Computed values

- bare Al(111) substrate, ordered monolayer of the thiol C11H24OS (R-SH → RS* + ½ H2, R = 11-hydroxyundecyl), 4.15 molecules per nm², 2 per cell: rev-vdW-DF2 number of tail bonds in the gauche conformation 0 per cell, average number of bonds anchoring the adsorbate to the surface 2 per molecule, avg. bond length, adsorbate S to substrate Al 2.46 Å
- bare NiAl(110), ordered monolayer of the phosphonic acid C4H11O3P (R-PO(OH)2 → RPO3* + H2, R = butyl), 3.46 molecules per nm², 2 per cell: rev-vdW-DF2 (remark: the molecules pull a cation off the surface, and may etch it) number of tail bonds in the gauche conformation 0 per cell, average number of bonds anchoring the adsorbate to the surface 3.5 per molecule, avg. bond length, adsorbate O to substrate Al 1.89 Å
- bare wurtzite ZnO(10-10), ordered monolayer of the phosphonic acid C10H6F17O3P (R-PO(OH)2 → RPO3H* + H*, R = 1H,1H,2H,2H-perfluorodecyl, H* on a surface anion), 2.39 molecules per nm², 2 per cell: rev-vdW-DF2 number of tail bonds in the gauche conformation 1 per cell, average number of bonds anchoring the adsorbate to the surface 2 per molecule, avg. bond length, adsorbate O to substrate Zn 1.96 Å
- bare Cu(110) substrate, ordered monolayer of the thiol C8H18S (R-SH → RS* + ½ H2, R = octyl), 4.46 molecules per nm², 2 per cell: rev-vdW-DF2 (remark: without the metal adatoms that real thiolates bind) number of tail bonds in the gauche conformation 0 per cell, average number of bonds anchoring the adsorbate to the surface 2 per molecule, avg. bond length, adsorbate S to substrate Cu 2.27 Å